Compound & Space group & Functional & Remark & ΔE_mix vs. P4/m MnPt4Co5 and P4/m MnPt4Fe5 [meV/atom] \\
\hline
MnPt4Fe2Co3 & P2/m & DFT (LDA) & doubtful: it includes the strain energy of another functional's geometry & 4.316 \\